bare Ru(0001) versus hydroxylated wurtzite ZnO(0001), with 5.6 bridging OH per nm², initial uptake of bis(ethylcyclopentadienyl)ruthenium with no inhibitor, precursor at 10 Pa by transition-state theory on rev-vdW-DF2//r2SCAN+rVV10 (no better than guessing on published processes) (remark: this method missed its lab check on sticking probabilities; first steps on ideal surfaces, not a film's selectivity; the limits are for a further step that takes 1 s or no time; this approach missed its lab check on selectivity; uptake on Ru(0001) may be too high; uptake on ZnO may be too high) -> lower bound on log10 of the ratio of uptake rates, Ru(0001) to ZnO, at 250 °C 12.6, lower bound on log10 of the ratio of uptake rates, Ru(0001) to ZnO, at 350 °C 11.3, maximum log10 ratio of uptake rates, Ru(0001) over ZnO, at 250 °C (upper bound) 13.9, maximum log10 ratio of uptake rates, Ru(0001) over ZnO, at 350 °C (upper bound) 13.1